Calculated properties

When TiMoC2 [R3m] is calculated with r2SCAN, the shear modulus is 219 GPa and the Young's modulus (Y) is 532 GPa.
We ran r2SCAN on the Ta-V-Ru compound TaV3Ru6 [#11] and found that its shear modulus is 102 GPa and its Young's modulus (Y) is 271 GPa.
We ran r2SCAN+rVV10 on Li2InGaSi2Te2Se6 [P1] and found that its shear modulus is 17 GPa and its Young's modulus (Y) is 43 GPa.
When the Na-La-Hg compound Na2La2Hg3 [#139] is calculated with r2SCAN+rVV10, the shear modulus is 14 GPa and the Young's modulus (Y) is 36 GPa.